r2SCAN with semicore states predicts that an O atom (bonded to 1 Ga and 2 Zn at 1.84 to 2.02 Å) in amorphous In-Ga-Zn oxide (In:Ga:Zn = 1:1:4) (defect-free, quenched sample 1) (remark: such values missed their lab check; a learned potential made the glass) has a ¹⁷O C_Q of 3.65 MHz.

LAK on r2SCAN geometries gives an O atom (bonded to 3 In; 3.30 Å from the defect) at interstitial H (charge -1; as a hydroxyl; nearest metals Zn at 2.4 Å, Zn at 2.5 Å, Zn at 2.6 Å, In at 2.6 Å and Ga at 2.8 Å) in InGaZnO$_{4}$ (amorphous) (remark: such values missed their lab check; a learned potential made the glass; it may ionize in a larger cell; metals trap two of the electrons, and in HSE06 such forms are almost never as stable as charge +1) a ¹⁷O C_Q of 3.93 MHz.

LAK on r2SCAN geometries gives an O atom (bonded to 2 Ga and 1 Zn; 3.56 Å from the defect) at an O vacancy holding one H (charge -1; as H on metal; the missing O was bonded to 3 Ga; nearest metals Ga at 1.4 Å, Ga at 1.6 Å, Ga at 2.2 Å, Ga at 3.4 Å and Zn at 3.4 Å) in amorphous ternary oxide containing gallium and zinc in a mole ratio of 2 to 1 (remark: such values missed their lab check; a learned potential made the glass; metals trap two of the electrons, and in HSE06 such forms are almost never as stable as charge +1) a ¹⁷O C_Q of 4.55 MHz.

r2SCAN predicts that an O atom (bonded to 3 In; 3.87 Å from the defect) at interstitial H (charge +1; as a hydroxyl; nearest metals Ga at 2.3 Å, Zn at 2.4 Å, Ga at 2.7 Å, Zn at 2.9 Å and Ga at 3.6 Å) in In-Ga-Zn oxide (amorphous, 1:1:2 metal atomic ratio) (remark: such values missed their lab check; a learned potential made the glass) has a ¹⁷O C_Q of 5.15 MHz and a η (EFG) of 0.57.